At the PBEsol on HSE06 geometries level, a substitutional Ge impurity adjacent to interstitial Co in silicon-I (charge +1, spin 1, about C2v symmetry, nucleus: Co with 9 Si at 2.42 to 2.75 Å and 1 Ge at 2.77 Å, part of the defect and with the most spin) (remark: not checked against measurements) shows a quadrupolar coupling constant C_Q of ⁵⁹Co of 3.68 MHz.